Calculated properties

## tetragonal perovskite PbTiO₃, Ce replacing Pb
HSE06 results
remark: a further charge may be stable; not checked against measurements
highest stable charge: 2 e
lowest stable charge: 0.00 e

## cuprite Cu₂O, Cl_O–Cl_O, in the q = 0 charge state
r2SCAN results
remark: such values missed their lab check
initial-state O 1s binding-energy shift from the perfect crystal (one atom 3.1 Å from the defect's centre): -0.52 eV
initial-state O 1s binding-energy shift from the perfect crystal (one atom 4.6 Å from the defect's centre): -0.43 eV

## loss of one H atom from adsorbed CoH(PF₃) to the Co/Si-terminated CoSi₂(110) surface, leaving Co(PF₃)* and H*
harmonic transition-state theory on optB88-vdW//rev-vdW-DF2 results
remark: the same calculation in rev-vdW-DF2 missed its lab check on barriers
log10 of the forward rate constant in s⁻¹ (200 °C): 12.7
log10 of the forward rate constant in s⁻¹ (300 °C): 12.8
log10 of the forward rate constant in s⁻¹ (400 °C): 12.8
log10 of the backward rate constant in s⁻¹ (300 °C, per site at unit coverages): 6.9

## SiH₂I₂/TaSi₂(101̄2) (Si termination, CH₃ precoverage 7.9 nm⁻²), lateral cell area: 1.53 nm²
RPBE//rev-vdW-DF2 results
remark: the same calculation in rev-vdW-DF2 missed its lab check on clean surfaces; the surface itself rearranges; an adsorbed state may be short-lived; it may split as it lands; the layer has a lower arrangement that the search missed; it binds differently on the clean surface
change in adsorption energy from the clean surface (positive if weaker): 0.23 eV

## amorphous Ga-Zn oxide (Ga:Zn = 2:1), Ga atom (bonded to 5 O; to 4 O without the defect; 3.62 Å from the defect) at an O vacancy (charge +2; the missing O was bonded to 2 Ga and 1 Zn; nearest metals Ga at 1.9 Å, Ga at 2.0 Å, Zn at 2.0 Å, Zn at 3.2 Å and Ga at 3.3 Å)
HSE06 on r2SCAN geometries results
remark: such values missed their lab check; a learned potential made the glass; includes a lasting rearrangement of the glass
quadrupole coupling C_Q of ⁷¹Ga: 13.4 MHz

## C_O near the a-HfO₂/a-InGa₃Zn₂O₈ interface, depth in a-InGa₃Zn₂O₈ = 1.9 Å, relative to interface 1
HSE06 results
remark: one site in one model; one charge is only metastable; the glass itself may hold the carrier; includes a wider rearrangement of the stack; this method missed its lab check
transition level above valence band of amorphous InGa3Zn2O8 (+4/+2): 3.27 eV
transition level above valence band of amorphous InGa3Zn2O8 (+2/-2): 3.75 eV
transition level above valence band of amorphous InGa3Zn2O8 (-1/-2): 2.90 eV

## amorphous ternary oxide containing gallium and zinc in a mole ratio of 1 to 1, O atom (bonded to 1 Ga and 2 Zn; 3.50 Å from the defect) at an O vacancy (charge +2; the missing O was bonded to 1 Ga and 3 Zn; nearest metals Ga at 2.1 Å, Zn at 2.2 Å, Zn at 2.3 Å, Zn at 2.4 Å and Zn at 3.7 Å)
r2SCAN results
remark: such values missed their lab check; a learned potential made the glass
quadrupole coupling C_Q of ¹⁷O: 5.42 MHz
field-gradient asymmetry η: 0.61

## pristine W(110), surface W atom (bonded to H and 10 W; level with the adsorbate-free surface's top heavy atom; one of 3 alike) beside reacted H2Se (split into Se (on W) and 2 × H (on W)), at a coverage of 0.88/nm²
RPBE ΔSCF on r2SCAN+rVV10 geometries results
remark: its lab check passed, but had no case like this; other products may be lower
core-level W 4f7/2 binding energy (from the Fermi level, calibrated to one measured line): 31.20 eV
core-level W 4f7/2 binding-energy shift (relative to the substrate's own line): -0.19 eV

## CaMgSi₂O₆ with an amorphous structure, one H2 molecule, at the minimum-energy site of one simulation cell, centre 2.4 Å from the closest atom of the guest-free glass, closest contact H···O = 2.18 Å
r2SCAN on r2SCAN+rVV10 geometries results
remark: not checked against measurements; a learned potential made the glass
solution energy (from the free gas, negative if bound): 0.11 eV

## Zn₂SnO₄ (P₄₁₂₂) doped with 1.5×10^21 cm^-3 Al on Zn sites (6.25% substitution), r2SCAN cell dimensions of the dopant-free crystal, periodic neutral dopants on 6-coordinate sites with O ligands, local point group 2, spin-orbit effects excluded
TASK on r2SCAN geometries results
remark: the same calculation in HSE06 missed its lab check
Fermi level above the valence band edge: 4.123 eV
rise of the absorption edge: 1.229 eV
optical effective mass of the electrons: 0.496 m_e
unscreened plasma energy: 2.07 eV

## ZnSnO₃ with an amorphous structure, one H2O molecule, at the minimum-energy site of one simulation cell, centre 1.4 Å from the closest atom of the guest-free glass, closest contact H···O = 1.35 Å
r2SCAN+rVV10 results
remark: not checked against measurements; a learned potential made the glass; bonds of the glass change; for the intact gas, which may also react with the glass; the energy may include a settling of the glass
solution energy (from the free gas, negative if bound): -0.52 eV
zero-point correction to the solution energy: 0.08 eV

## Au [Fm-3m], Zr on Au's site at the coherent twin boundary on (111), relative to its site in the bulk
r2SCAN (VASP) results
remark: not checked against measurements
site energy (0.0 Å from the fault's middle, in hexagonal stacking): 0.041 eV
site energy (2.4 Å from the fault's middle, in cubic stacking): -0.007 eV
site energy (4.8 Å from the fault's middle, in cubic stacking): -0.003 eV